DFT results

Fe4CoNiPt2 (space group Pmmm) (1 + 1 superlattice) was studied in SevenNet-l3i5 (machine-learned potential), where its K_0 equals 185 GPa.
Within WC, WMoSe2S2 (space group P-6m2) (2 + 2 superlattice) is found to have a CBM effective mass of 0.63 m₀.
BaP2 (space group P6/mmm) was studied in RPBE, where its N(E) within ~0.4 eV of E_F equals 0.415 states/eV per atom.
HfMoC2 (space group P-3m1, no. 164) was studied in GGA-PBE, where its density equals 10.37 g/cm^3, its mean nearest-neighbor separation equals 2.266 Å, its cell parameter a equals 3.155 Å, its cell parameter along the c axis equals 5.544 Å and its average distance between C and its 6 nearest neighbours equals 2.290 Å.